At the DFT-PBEsol level, Ca2Au3Bi [P6/mmm] (remark: doubtful) shows a density of electronic states g(E) within roughly 0.4 eV on either side of the Fermi level of 0.374 states/eV per atom. At the DFT-PBEsol level, Ba$_3$Pd$_3$Ga$_2$SiGe$_6$ [Fmm2] shows a density of electronic states g(E) within roughly 0.4 eV on either side of the Fermi level of 0.351 states/eV per atom and an alloy formation enthalpy from the I4mm parent compounds BaPdSiGe$_2$ and BaPdGaGe$_2$ of -2.748 meV atom⁻¹. According to OFR2, Pb substituting for Ge in L21 FeCo$_2$Ge (12.5% Pb-doped) has a density of electronic states g(E) within roughly 0.4 eV on either side of the Fermi level of 0.815 states/eV per atom, a spin polarization around the Fermi energy of -58.07 %, a total magnetic moment per cell of 46.71 μB and a largest atomic spin magnetic moment of 2.973 μB. According to DFT-PBEsol, a neutral C vacancy (site 2 of 4) in MoSi$_3$C$_4$ [P1] (periodic cell with 32 atoms) (remark: doubtful: the cells may differ in a second way, such as a distortion that only some of them made, so their differences needn't come from the stated change) has a density of electronic states g(E) within roughly 0.4 eV on either side of the Fermi level of 0.295 states/eV per atom. According to rev-vdW-DF2, a neutral Sr vacancy (next to 1 Au, 8 Sn and 5 Sr) in Sr5Au2Sn5 [C2/m] (36-atom cell) has a density of electronic states g(E) within roughly 0.4 eV on either side of the Fermi level of 0.598 states/eV per atom. According to hybrid DFT (HSE06), a neutral O vacancy (next to 2 Cr and 1 Mn) in MnCr$_2$WO$_8$ [Cmmm] (periodic cell with 24 atoms) (remark: not the ground state) has a density of electronic states g(E) within roughly 0.4 eV on either side of the Fermi level of 0.001 states/eV per atom, a total magnetic moment per cell of 20 μB and a largest atomic spin magnetic moment of 3.502 μB. At the DFT-PBEsol level, Zr substituting for Ta in TiTaNbRu$_3$ [P4mm] (1 in every 4 substituted) shows a density of electronic states g(E) within roughly 0.4 eV on either side of the Fermi level of 0.805 states/eV per atom. At the hybrid DFT (HSE06) level, PbSn2ZnSe4 [P2/m] shows a density of electronic states g(E) within roughly 0.4 eV on either side of the Fermi level of 0.072 states/eV per atom. At the HISS level, NiBi2 [Pa-3] shows a density of electronic states g(E) within roughly 0.4 eV on either side of the Fermi level of 0.374 states/eV per atom. At the v2-sregTM level, Na substituting for Zr in L12 ZrRh3 [Pm-3m] (1 in 8) shows a density of electronic states g(E) within roughly 0.4 eV on either side of the Fermi level of 0.902 states/eV per atom. According to DFT-PBEsol, TiMo$_3$N$_4$ [P6$_3$/mmc] has a density of electronic states g(E) within roughly 0.4 eV on either side of the Fermi level of 0.442 states/eV per atom, a polycrystalline shear modulus in the Voigt-Reuss-Hill approximation of 199.0 GPa, a Hill-averaged Young's modulus of 503.7 GPa, an elastic stiffness c11 of 529.0 GPa, an elastic stiffness c12 of 264.8 GPa and an elastic stiffness c13 of 211.5 GPa. At the HSE12s level, a neutral Mo-on-Ta antisite (next to 4 Se and 2 Te) in Ta2Mo2Se7Te [Pm] (24-atom cell) shows a density of electronic states g(E) within roughly 0.4 eV on either side of the Fermi level of 0.382 states/eV per atom. At the rev-vdW-DF2 level, Pd$_8$As$_2$P [P-1] shows a density of electronic states g(E) within roughly 0.4 eV on either side of the Fermi level of 0.362 states/eV per atom. At the rVV10 level, Mo$_3$VSe$_6$Te$_2$ [Cm] (remark: doubtful: it relaxed to a cell whose proportions differ from the given one's by over 8%) shows a density of electronic states g(E) within roughly 0.4 eV on either side of the Fermi level of 0.494 states/eV per atom. At the r2SCAN+D3(BJ)-ATM level, O substituting for S in luzonite Cu$_3$AsS$_4$ (1 in every 16 substituted) (remark: doubtful: the average over energy may be far from the value at the Fermi level itself, and can even change the other way) shows a density of electronic states g(E) within roughly 0.4 eV on either side of the Fermi level of 0.167 states/eV per atom. According to HISS, Be substituting for Al (site 1 of 2) in D022 niobium trialuminide (6.67% Be-doped) has a density of electronic states g(E) within roughly 0.4 eV on either side of the Fermi level of 0.187 states/eV per atom. According to r2SCAN+SOC, LaRh3Ga2 [P6/mmm] has a density of electronic states g(E) within roughly 0.4 eV on either side of the Fermi level of 0.501 states/eV per atom. According to SOGGA, a neutral Ga vacancy (7-fold site) in Ni3Ga7 [Im-3m] (40-atom cell) has a density of electronic states g(E) within roughly 0.4 eV on either side of the Fermi level of 0.320 states/eV per atom. At the DFT-PBEsol level, CeSeCl [P4/nmm] shows a density of electronic states g(E) within roughly 0.4 eV on either side of the Fermi level of 2.445 states/eV per atom, a spin polarization around the Fermi energy of 87.11 % and a largest atomic spin magnetic moment of 0.927 μB. According to r2SCAN+SOC, Hg substituting for Au (site 2 of 2) in SrAuAs [P-6m2] (1 in every 12 substituted) has a density of electronic states g(E) within roughly 0.4 eV on either side of the Fermi level of 0.149 states/eV per atom. At the hybrid DFT (HSE06) level, Ba2GaBi5 [I4mm] shows a density of electronic states g(E) within roughly 0.4 eV on either side of the Fermi level of 0.446 states/eV per atom. According to DFT (r2SCAN), S substituting for O in RbYbO$_2$ [R-3m] (1 in every 14 substituted) has a density of electronic states g(E) within roughly 0.4 eV on either side of the Fermi level of 2.208 states/eV per atom. At the DFT-PBEsol level, In$_4$Cu$_4$Bi$_3$Sb [P-43m] (remark: doubtful) shows a density of electronic states g(E) within roughly 0.4 eV on either side of the Fermi level of 0.508 states/eV per atom. At the DFT (r2SCAN) level, hcp copper shows a density of electronic states g(E) within roughly 0.4 eV on either side of the Fermi level of 0.318 states/eV per atom.